First-principles data

Task: estimate the DFT-r2SCAN result for tetragonal NbPdAu₂ (space group P4/mmm, tetragonal).
Answer: magnitude of e²qQ/h at the Pd site 57.2 MHz and maximum palladium nuclear quadrupole resonance (NQR) frequency 17.1 MHz

Q: What does r²SCAN+rVV10 give for monoclinic K₅PaS₅ (space group C2/m, monoclinic)?
A: The effective mass of holes in the b direction is 3.2 mₑ, the effective hole mass along a direction tilted 5° from the normal to the a–b plane is 8.5 mₑ and the hole effective mass at 5 degrees from the crystallographic a direction is 17 mₑ.

Q: What does DFT-r2SCAN give for ScNbN2 (space group P63/mmc)?
A: The pressure coefficient of the band gap dE_g/dP is -1.8 meV/GPa, the calculated slope of Eg versus the natural logarithm of volume is 0.50 eV, the calculated hydrostatic deformation potential of the lowest direct gap (dE/d ln V) is 0.50 eV and the hydrostatic bulk modulus is 278 GPa.

Q: What does r²SCAN+rVV10 give for monoclinic C₅H₁₀N₂O₆ (space group P2₁, monoclinic)?
A: The average atomic basin volume of carbon from Bader analysis is 5.6 Å³, the average atomic basin volume of hydrogen from Bader analysis is 3.4 Å³, the average atomic basin volume of oxygen from Bader analysis is 16.4 Å³ and the average atomic basin volume of nitrogen from Bader analysis is 17.2 Å³.